| Formula | System | Theory | Remark | Reaction energy of the ligand's uptake [eV] |
|---|---|---|---|---|
| GaF3(01-12) at its fivefold site | reaction Ga* + PMe3(g) → Ga(PMe3)* at a top Ga atom (originally bonded to 5 F), 2.01 nm² cell | r2SCAN+rVV10 | not checked against measurements | -2.66 |
| fluorinated wurtzite ZnO(10-10), with 11.9 F per nm² | reaction ZnH* + F* + H2(g) → ZnH2* + HF(g) at a top Zn atom (originally bonded to 4 F and 1 O), 1.34 nm² cell | r2SCAN+rVV10 | not checked against measurements; a state may be metastable; the surface is metastable, as it has a lower form | 0.69 |
| F-terminated α-Al<sub>2</sub>O<sub>3</sub>(0001) (15.3 F/nm²) | reaction Al(NMe2)* + F* + Ga(NMe2)3(g) → Al(NMe2)2* + GaF(NMe2)2(g) at a top Al atom (originally bonded to 3 O and 3 F), simulation cell with a 1.37 nm² cross-section parallel to the surface | rev-vdW-DF2//r2SCAN+rVV10 | not checked against measurements; a state may be metastable | 1.58 |
| bare amorphous HfO2 | reaction Hf(tfac)2* + Htfac(g) → Hf(tfac)3* + H* (on O) (tfac = trifluoroacetylacetonate) at a top Hf atom (originally bonded to 5 O), 1.19 nm² cell | ωB97M-V//r2SCAN+rVV10 | not checked against measurements; a state may be metastable; crowded by its periodic images; one patch of a glass that a learned potential made | -0.91 |
| β-ZrF4(100) with one added ZrF4 unit | reaction Zr* + NH3(g) → Zr(NH3)* at the added Zr atom (originally bonded to 6 F), 1.54 nm² cell | rev-vdW-DF2//r2SCAN+rVV10 | not checked against measurements | -1.38 |
| fluorinated monoclinic ZrO<sub>2</sub>(-111) surface at a F coverage of 18.0 nm⁻² | reaction Zr(C2H5)3* + F* + C2H6(g) → Zr(C2H5)4* + HF(g) at a top Zr atom (originally bonded to already come out onto the surface, 6.4 Å from its site, and has 6 F), restructured surface, 1.33 nm² supercell | ωB97M-V//r2SCAN+rVV10 | not checked against measurements; includes a rearrangement of the surface; the surface has many rebuilt forms, and lower ones may exist; the surface is metastable, as it has a lower form | 2.87 |
| δ-ZnCl<sub>2</sub> cut to expose its (100) plane | reaction Zn(HCOO)* + Cl* + HCOOH(g) → Zn(HCOO)2* + HCl(g) at a top Zn atom (originally bonded to 4 Cl), simulation cell with a 1.82 nm² cross-section parallel to the surface | r2SCAN+rVV10 | not checked against measurements | 0.24 |
| (01-12) InF<sub>3</sub> | reaction InBr* + F* + SiBr4(g) → InBr2* + SiFBr3(g) at a top In atom (originally bonded to 6 F), simulation cell with a 1.17 nm² cross-section parallel to the surface | RPBE//r2SCAN+rVV10 | not checked against measurements; a state may be metastable | -0.32 |
| fluorine-terminated bixbyite-type In<sub>2</sub>O<sub>3</sub>(111) with a F surface density of 3.4 nm⁻² | reaction In(CH3)* + F* + Al(CH3)3(g) → In(CH3)2* + AlF(CH3)2(g) at a top In atom (originally bonded to 3 O and 3 F), simulation cell with a 1.78 nm² cross-section parallel to the surface | rev-vdW-DF2//r2SCAN+rVV10 | not checked against measurements; a state may be metastable | 0.69 |
| amorphous form of HfF<sub>4</sub> | reaction Hf* + F* + SiBr4(g) → HfBr* + SiFBr3(g) at a top Hf atom (originally bonded to 6 F), simulation cell with a 1.39 nm² cross-section parallel to the surface | RPBE//r2SCAN+rVV10 | not checked against measurements; one site of one small amorphous model | -0.08 |
| amorphous form of AlOF | reaction Al* + F* + H2(g) → AlH* + HF(g) at a top Al atom (originally bonded to 4 F and 2 O), restructured surface, 1.39 nm² supercell | r2SCAN+rVV10 | not checked against measurements; one site of one small amorphous model | 2.01 |
| amorphous AlF3 | reaction Al* + F* + Ga(NMe2)3(g) → Al(NMe2)* + GaF(NMe2)2(g) at a top Al atom (originally bonded to 5 F), 1.39 nm² cell | rev-vdW-DF2//r2SCAN+rVV10 | not checked against measurements; one site of one small amorphous model | 0.22 |
| bare rutile TiO2(110) | reaction Ti* + H(Me2amd)(g) → Ti(Me2amd)* + H* (on O) (Me2amd = N,N'-dimethylacetamidinate) at a top Ti atom (originally bonded to 5 O), 1.15 nm² cell | RPBE//r2SCAN+rVV10 | not checked against measurements; sensitive to the slab's thickness | -0.31 |
| bare CoO(100) | reaction Co* + Hhfac(g) → Co(hfac)* + H* (on O) at a top Co atom (originally bonded to 5 O), 1.42 nm² cell | r2SCAN+rVV10 | not checked against measurements | -2.03 |
| (100) LiF | reaction Li* + PMe3(g) → Li(PMe3)* at a top Li atom (originally bonded to 5 F), simulation cell with a 1.18 nm² cross-section parallel to the surface | r2SCAN+rVV10 | not checked against measurements | -0.43 |
| sixfold-coordinated site on ScF<sub>3</sub>(100) | reaction ScCl* + F* + SiCl4(g) → ScCl2* + SiFCl3(g) at a top Sc atom (originally bonded to 6 F), simulation cell with a 1.62 nm² cross-section parallel to the surface | HSE06-D3(BJ)//r2SCAN+rVV10 | not checked against measurements | -0.36 |